First-principles data

Within r²SCAN+rVV10, an In2Bi(0001) slab (space group P63/mmc, No. 194) is found to have a surface energy of 0.50 J/m2. Sc2SbSe (space group R-3m, No. 166) was studied in DFT-r2SCAN, where its mean surface energy of the equilibrium shape equals 0.51 J/m², its share of the equilibrium shape on its main form of face equals 100 %, its flatness of the equilibrium shape equals 1, its elongation of the equilibrium shape equals 1.01, its sphericity of the equilibrium shape equals 0.81 and its formation energy of a 5 nm particle equals -1.348 eV per atom. CdBeO2 (space group Pna21, No. 33) was studied in DFT-HSE06, where its calculated least direct gap equals 3.14 eV, its calculated band gap with spin-orbit coupling equals 2.95 eV, its density equals 6.07 g/cm³ and its energy above competing phases equals 78 meV/atom. Within DFT-r2SCAN, LuHfTaN4 (space group Cmc21, No. 36) is found to have a volume of 11.9 Å³/atom. La4Bi2O9 (space group P1, No. 1) was studied in DFT-r2SCAN, where its density equals 6.22 g/cm³, its energy above competing phases equals 96 meV/atom and its cohesive energy equals 5.88 eV/atom. Within r²SCANh, Ta2Te2O11 (space group C2/c, No. 15) is found to have a volume of 11.7 Å³/atom. Within DFT-r2SCAN, BeCN2 (space group I-4m2) is found to have a bulk modulus of 126 GPa. corundum-type Cr2O3 was studied in DFT-r2SCAN, where its net magnetic moment equals 0.00 μB/atom. Within r²SCAN+rVV10, α-AgSO4 (space group C2/c) is found to have a largest atomic moment of 0.43 μB, a magnetisation of 0.00 T and a lead of parallel spins over the best other order of -55 meV per magnetic atom. Within DFT-r2SCAN, a SrLaNiCu2(010) slab (space group Cmcm, No. 63) (non-spin-polarized) is found to have a work function of 2.46 eV. Within r²SCAN+rVV10, KLi2AgP2O7 (space group C2221) is found to have a net magnetic moment of 0.00 μB/atom. Within DFT-HSE06, Sr3HgIn8I32 (space group C2/m) is found to have a calculated band gap of 2.44 eV. Within rev-vdW-DF2, Ta7PdSe (space group P4/nmm, No. 129) is found to have a density of 14.98 g/cm³, an energy above competing phases of 3 meV/atom and a states at Fermi level of 0.77 per eV per atom. GeAs2O7 (space group R-3c, No. 167) was studied in r²SCAN+rVV10, where its net magnetic moment equals 0.00 μB/atom. Within DFT-PBEsol, Ca8GaGe3 (space group Pm-3m, No. 221) is found to have a density of 2.76 g/cm³, an energy above competing phases of 81 meV/atom and a states at Fermi level of 0.75 per eV per atom. a CaGaAlO4(121) slab (space group Imma, No. 74) was studied in DFT-r2SCAN, where its surface energy equals 0.99 J/m2. Within r²SCAN+U, FeGa(AsO4)2 (space group C2, No. 5) is found to have a volume of 15.4 Å³/atom. Within the study of a defect (r²SCAN, along one configuration coordinate), Zn on the Al site in AlSi3C3N (space group P3m1, No. 156) is found to have a width of the defect's emission band at half its height, at 300 K of 0.43 eV and a defect's Huang-Rhys factor of 4.8. Within DFT-r2SCAN, a Cu7NiO4(10-11) slab (space group R-3m, No. 166) is found to have a surface energy of 0.81 J/m2. Within derived from HSE06, and from the study of a defect (r²SCAN, against HSE06's band edges, with one trapped carrier's self-interaction removed), B on Si's site in CsAlSi4Te10 (space group I-4) is found to have a distance of the dopant's acceptor level from the nearer band edge of 1.01 eV. Within DFT-PBEsol, Al47PbSi16 (space group I4/mmm, No. 139) is found to have a calculated band gap of 0.00 eV. Within r²SCAN+rVV10, an Y2C2Te(110) slab (space group Cmcm, No. 63) is found to have a surface energy of 1.07 J/m2. Ba31ScO31N (space group P4mm) was studied in r²SCAN0, where its density equals 6.01 g/cm³ and its energy above competing phases equals 37 meV/atom. Within r²SCAN+rVV10, Ga13As5O32 (space group P-1, No. 2) is found to have a calculated band gap of 2.16 eV. Ba2Nb2TeO10 (space group Pbca, No. 61) was studied in DFT-r2SCAN, where its density equals 5.49 g/cm³, its energy above competing phases equals -34 meV/atom and its cohesive energy equals 5.86 eV/atom. The (0001) surface of PmAl3 (space group R-3m) was studied in DFT-r2SCAN, where its work function equals 3.61 eV. a Si3TeO9(10-12) slab (space group P63/m, No. 176) was studied in DFT-r2SCAN, where its surface energy equals 1.31 J/m2. Within DFT-r2SCAN, BaLa3Al4O12 (space group Im-3m, No. 229) (remark: the magnetic order is undecided) is found to have a net magnetic moment of 0.05 μB/atom. CsB4O6 (space group P21/c, No. 14) was studied in DFT-r2SCAN, where its net magnetic moment equals 0.00 μB/atom. V6Ni16Si7 (space group Fm-3m, No. 225) (elements: metals) was studied in DFT-r2SCAN, where its energy of the cheapest swap of two unlike atoms equals 1.54 eV. CrNb10VAsTe15 (space group Pm, No. 6) was studied in DFT-r2SCAN, where its largest atomic moment equals 2.96 μB, its magnetisation equals 0.04 T, its size of the spin polarisation at Fermi level equals 8 % and its lead of parallel spins over the best other order equals -21 meV per magnetic atom. Within DFT-r2SCAN, Ir5Ge2B (space group I4/mcm, No. 140) is found to have a volume of 13.7 Å³/atom.